compound  system  functional  remark  ¹⁷O NMR quadrupolar coupling parameter C_Q [MHz]  ηQ
low-density amorphous InGaZnO₄ (4.75 g/cm³)  O atom (bonded to 1 Ga and 2 Zn; 3.31 Å from the defect) at interstitial H (charge -1; as a hydroxyl; nearest metals Zn at 2.6 Å, In at 2.7 Å, Ga at 2.7 Å, Zn at 2.8 Å and Ga at 2.9 Å)  DFT (r2SCAN)  such values missed their lab check; a learned potential made the glass; metals trap two of the electrons, and in HSE06 such forms are almost never as stable as charge +1; includes a lasting rearrangement of the glass  4.89  0.27